Computed values

tetragonal C1 Li1 Mn1 (P4/nmm); r²SCAN; largest atomic moment: 2.47 μB; magnetisation: 0.00 T; size of the spin polarisation at Fermi level: 0.00 %; lead of parallel spins over the best other order: -92 meV per magnetic atom
monoclinic O6 Ti2 V1 (P2$_1$), bands: r2scan, kelvin: 600; r²SCAN+DMFT on the frontier bands at 600 K, paramagnetic; lasting local moment by DMFT on the frontier bands: 1 μB
hexagonal Ba6 Si1 (P$\bar{6}$2m); r²SCAN; volume: 53.9 Å³ per atom
orthorhombic Cu3 Ge2 Y1 (Cmcm); r²SCAN; density: 7.41 g/cm³; energy above competing phases: 38 meV/atom; cohesive energy: 4.35 eV/atom; states at Fermi level: 0.29 per eV per atom
monoclinic Al2 Se4 Zn1 (Cm); DD-r²SCANH with spin-orbit coupling; excess of the least direct gap over the band gap by DD-r2SCANH: 0.16 eV
monoclinic Fe1 O5 Sc1 Ta1 (P2$_1$/c); r²SCAN+U; net magnetic moment: 0.00 μB per atom
triclinic NiSO$_3$·5H$_2$O (P1); r²SCAN+rVV10; density: 2.35 g/cm³; energy above competing phases: 45 meV/atom; cohesive energy: 3.82 eV/atom
monoclinic As1 K2 Se3 (C2/m), (010)-oriented surface; r²SCAN+rVV10; surface energy: 0.26 J/m²